DFT results

Within r2SCAN+rVV10, C5H4ClN2O2Rh [P21/c] is found to have an average volume of rhodium atoms by Bader partitioning of 17.4 Å³, an average volume of carbon atoms by Bader partitioning of 10.8 Å³, an average volume of oxygen atoms by Bader partitioning of 19.5 Å³, an average volume of nitrogen atoms by Bader partitioning of 11.5 Å³, an average volume of hydrogen atoms by Bader partitioning of 5.5 Å³ and an average volume of chlorine atoms by Bader partitioning of 31.1 Å³.

orthorhombic MgCuAs2 [Fmmm, no. 69] was studied in DFT (r2SCAN), where its average partial charge on magnesium by Bader partitioning equals 1.64 e, its average partial charge on copper by Bader partitioning equals 0.02 e and its average partial charge on arsenic by Bader partitioning equals -0.83 e.

orthorhombic MgScInSe3 [Cmcm, no. 63] was studied in r2SCAN+rVV10, where its minimum Mg–Se interatomic distance equals 2.49 Å, its minimum Sc–Se interatomic distance equals 2.74 Å and its minimum In–Se interatomic distance equals 3.10 Å.

Within r2SCAN+rVV10, K3HoY2Se6 [C2/m] is found to have a minimum Ho–Se interatomic distance of 2.86 Å, a minimum Y–Se interatomic distance of 2.88 Å and a minimum K–Se interatomic distance of 3.26 Å.

Within DFT (r2SCAN), tetragonal NbSe4 [P4/mcc, no. 124] is found to have a plasma frequency ω_p of 2.87 eV, a square root of the mean-square Fermi velocity of 5.50 ×10⁵ m/s, a product of electrical resistivity ρ and carrier mean free path λ of 33.6 ×10⁻¹⁶ Ω m², a minimum plasma frequency of 2.26 eV, a highest plasma frequency ω_p in any direction of 3.80 eV and a ρ_0λ along the best axis of 17.6 ×10⁻¹⁶ Ω m².

hexagonal FrPb(CO3)F [P-6m2, no. 187] was studied in r2SCAN shifted to the HSE06 gap + spin-orbit coupling, where its ordinary refractive index at 589 nm equals 1.92 and its refractive index along the c axis at 589 nm equals 1.78.

Within r2SCAN+rVV10, orthorhombic K3AsS4 [Pnma, no. 62] is found to have a ΔE_hull of 0.0 meV/atom, a cohesive energy E_c of 3.32 eV atom⁻¹ and a density ρ of 2.42 g cm⁻³.

tetragonal MnPt9Cu2 [P4/mmm, no. 123] was studied in DFT (r2SCAN), where its density of electronic states at ε_F equals 0.82 per eV per atom.

monoclinic SrPb2O2Te [P2_1/m, no. 11] was studied in r2SCAN+rVV10 shifted to the HSE06 gap, where its n (E ∥ b, λ = 589 nm) equals 2.92, its refractive index (589 nm, 5° from c) equals 3.16 and its refractive index nearly perpendicular to (100) at a wavelength of 589 nm equals 3.82.

trigonal RbNaSeO3 [P-3m1, no. 164] was studied in DFT (r2SCAN), where its ΔH_f equals -1.6 eV atom⁻¹.

Within r2SCAN+U+rVV10, monoclinic Fe2TcI8 [C2/m, no. 12] is found to have an abs(m_spin) on Fe (SOC) of 3.51 μ_B and an abs(m_spin) on Tc (SOC) of 2.30 μ_B.

rhombohedral CaLa2Pt [R3m, no. 160] was studied in DFT (r2SCAN), where its absorptive part of the interband relative permittivity at 3 eV equals 4.2 and its absorptive part of the interband relative permittivity at 5 eV equals 6.6.